Calculated properties

* FeB3C (space group P21/c, monoclinic): PBE E_f 0.12 eV/atom